We ran HSE06+D3(BJ) on an arsenic-for-sulfur substitution (As_{S}) (site 5 of 10) in ordered W0.8Mo0.2S2 in R3m, rhombohedral (substituted fraction x = 1/30) and found that its theoretical largest spacing between adjacent energy levels near the Fermi level is 0.613 eV and its theoretical energy gap between occupied and unoccupied states is 0.000 eV.
When GaIr2Ti in I4/mmm, tetragonal is calculated with r2SCAN+SOC, the atomic volume is 14 A^3/atom.
When a (110)-oriented CuFePt surface in Imm2, orthorhombic (8.6 Å thick film) is calculated with DFT-r2SCAN, the DOS within ~0.2 eV of EF is 0.590 states/eV per atom, the spin polarisation in the vicinity of the Fermi level is -42.06 % and the largest local spin magnetic moment μ_spin is 3.343 μB.
We ran r2SCAN+SOC on Bi5Sn2Sr4 in P2/m, monoclinic and found that its atomic volume is 35 A^3/atom.